Computed values

Compound & Symmetry & System & Functional & Result \\
\hline
Ti3VO6 & R3, rhombohedral & - & r2SCAN+rVV10 & density of states N(E) averaged over approximately E_F ± 0.4 eV 0.374 states/eV per atom; spin polarization near E_F -54.45 %; maximum atom-resolved spin moment 1.902 Bohr magnetons; ΔE_mix vs. R-3c V2O3 and R-3c Ti2O3 -41.71 meV per atom \\
ordered Ga2.5Al0.5N2Sb & Pmm2, orthorhombic & - & LDA & density of states N(E) averaged over approximately E_F ± 0.4 eV 0.143 states/eV per atom \\
Sr2CaNi3Si6 & C2/m, monoclinic & - & r2SCAN & density of states N(E) averaged over approximately E_F ± 0.4 eV 0.330 states/eV per atom; Γ-point frequency of the computational cell's topmost phonon branch 363.7 cm-1; ΔE_mix vs. R-3m SrNiSi2 and R-3m CaNiSi2 4.895 meV per atom \\
VTa3Nb2C6 & P3m1 & - & PBEsol & density of states N(E) averaged over approximately E_F ± 0.4 eV 0.368 states/eV per atom; Hill shear modulus 221.0 GPa; aggregate Young's modulus Y (VRH) 541.9 GPa; c11 611.4 GPa; c12 170.1 GPa; c13 210.1 GPa \\
ZrPd2Au & Fmmm, orthorhombic & - & HSE06 & density of states N(E) averaged over approximately E_F ± 0.4 eV 0.267 states/eV per atom \\
Ta2AgF12 & P-1, triclinic & - & HSE12 & density of states N(E) averaged over approximately E_F ± 0.4 eV 0.185 states/eV per atom \\
Mo2Ru2CoIrSi6 & Fmm2, orthorhombic & [010]–[001] shear strain: +1.2% & PBEsol & density of states N(E) averaged over approximately E_F ± 0.4 eV 0.451 states/eV per atom; strain energy 0.222 meV per atom; shear stress 0.401 GPa \\
PtCu4 & I4/m, tetragonal & - & HSE06 & density of states N(E) averaged over approximately E_F ± 0.4 eV 0.253 states/eV per atom \\
CoPdNi4 & P2/m, monoclinic & - & WC & density of states N(E) averaged over approximately E_F ± 0.4 eV 1.420 states/eV per atom; spin polarization near E_F -70.16 %; maximum atom-resolved spin moment 1.861 Bohr magnetons \\
WPtS2Se2 & C2/m, monoclinic & - & GAM & density of states N(E) averaged over approximately E_F ± 0.4 eV 0.394 states/eV per atom \\
HfIr & Cmmm, orthorhombic & - & r2SCAN+SOC & density of states N(E) averaged over approximately E_F ± 0.4 eV 0.520 states/eV per atom \\
W3Te4 & P63/m, hexagonal & - & r2SCAN & density of states N(E) averaged over approximately E_F ± 0.4 eV 0.563 states/eV per atom \\